Simulation summary

compound	system	theory	remark	result
amorphous HfO2 with 6.7 OH per nm²	reaction C11H19O2* + H2O → Hthd + OH* at a full inhibitor layer of 2,2,6,6-tetramethyl-3,5-heptanedione (enol) (bound by Hthd + OH* → C11H19O2* + H2O; 1.7 per nm²), 1.19 nm² cell	ωB97M-V//r2SCAN+rVV10	r2SCAN+rVV10 missed its lab check on layers' densities and losses; crowded by its periodic images; one patch of a glass that a learned potential made	ΔE‡ (from the adsorbed state) 1.87 eV; transition-state level, with the zero of energy at the separated reactants 0.70 eV
bare W(110)	reaction [C4H7O]* + Mo(cht)(CO)3 → [C4H7O]Mo(cht)(CO)2* + CO (Mo(cht)(CO)3 = tricarbonyl(cycloheptatriene)molybdenum) at a full inhibitor layer of butanal (bound by butanal → C4H7O* + ½ H2; 4.0 per nm²), 1.48 nm² cell, gas at 10 Pa	transition-state theory on r2SCAN+rVV10	not checked against measurements; a spectator ligand has slipped on or left its metal; an unconfirmed saddle; the top may be a constrained point on the way into the layer; with estimated vibrations	log10 A (s⁻¹), reaction from the adsorbed state, 250 °C 9.4; log10[k(250 °C)/s⁻¹] for the adsorbed precursor state reacting -8.9
amorphous SiO2 with 4.1 OH per nm²	reaction O-H* + Mo(MeCp)(CO)2(NO) → O-Mo(CO)2(NO)* + MeCpH (Mo(MeCp)(CO)2(NO) = dicarbonyl(methylcyclopentadienyl)(nitrosyl)molybdenum) at a full inhibitor layer of acetic acid (bound by AcOH + OH* → C2H3O2* + H2O; 3.4 per nm²), less one molecule per cell,, 1.45 nm² cell	r2SCAN+rVV10	not checked against measurements; a higher saddle may lie on the way; an unconfirmed saddle; one patch of a glass that a learned potential made; the slab has a lower form	transition-state level, with the zero of energy at the separated reactants 0.86 eV; ΔE‡ (from the adsorbed state) 1.64 eV; inhibitor-induced shift in transition-state energy (inhibited minus uninhibited surface, each at its best site) 0.24 eV
bare TiN(100)	reaction MoCl5 → MoCl4* + Cl* at a full inhibitor layer of CF3C2H4SH (bound by CF3C2H4SH → C3H4SF3* + ½ H2; 5.6 per nm²), 1.78 nm² cell, gas at 10 Pa	transition-state theory on rev-vdW-DF2//r2SCAN+rVV10	not checked against measurements; from a constrained structure, not a true saddle; the top may be a constrained point on the way into the layer; with estimated vibrations	log10[k(400 °C)/s⁻¹] for the adsorbed precursor state reacting -28.1
bare Cu(111) slab	reaction HfCp(NMe2)3 → Hf(C5H5)(NMe2)2* + NMe2* (HfCp(NMe2)3 = (cyclopentadienyl)tris(dimethylamido)hafnium) at a full inhibitor layer of butanoic acid (bound by nPrCOOH → C4H7O2* + ½ H2; 6.1 per nm²), less one molecule per cell,, 1.48 nm² cell	optB88-vdW//r2SCAN+rVV10	not checked against measurements; a higher saddle may lie on the way; a surface atom is drawn up, over an unknown barrier; an unconfirmed saddle	transition-state level, with the zero of energy at the separated reactants 2.14 eV; ΔE‡ (from the adsorbed state) 2.98 eV; inhibitor-induced shift in transition-state energy (inhibited minus uninhibited surface, each at its best site) 2.54 eV
Ru(0001)-(2×2)-O (0.25 ML, hcp sites)	MoO2Cl2 adsorbed on a full inhibitor layer of butanethiol (bound by BuSH → C4H9S* + ½ H2; 5.7 per nm²), less one molecule per cell,, 1.76 nm² cell	r2SCAN+rVV10	not checked against measurements; it binds more strongly between the inhibitors; the reference layer relaxed to a lower form	E_ads of the molecule (negative = bound) -0.64 eV
bare NiSi(010), in the setting Pnma, whose b is the shortest axis	reaction MoO2Cl2 → MoO2Cl* + Cl*, 1.13 nm² cell	r2SCAN+rVV10	not checked against measurements; the slab has a lower form	reaction energy with the products still adsorbed, referenced to the separated reactants -3.69 eV
hydroxylated rutile-type SnO₂(110) with 4.7 μ1-OH and 4.7 μ2-OH per nm²	MoCl5 adsorbed, 1.29 nm² cell	optB88-vdW//r2SCAN+rVV10	not checked against measurements; includes a surface proton's move; sensitive to the slab's thickness	E_ads of the molecule (negative = bound) -1.91 eV
bare Rh(111) slab	reaction [C4H9S]* + HfCl4 → Cl* + [C4H9S]HfCl3 at a full inhibitor layer of butanethiol (bound by BuSH → C4H9S* + ½ H2; 7.0 per nm²), 0.99 nm² cell	optB88-vdW//r2SCAN+rVV10	not checked against measurements; an inhibitor lifts off the surface, over an unknown barrier; from a constrained structure, not a true saddle; its electronic state is in doubt; r2SCAN+rVV10's magnetism here may be an artefact	transition-state level, with the zero of energy at the separated reactants 3.16 eV; ΔE‡ (from the adsorbed state) 3.54 eV
(2×1)-reconstructed Si(100) with each dimer capped by one NH₂ and one H (NH₂ groups all on the same side of the row)	MoO2Cl2 adsorbed, 1.18 nm² cell	r2SCAN+rVV10	not checked against measurements	E_ads of the molecule (negative = bound) -1.23 eV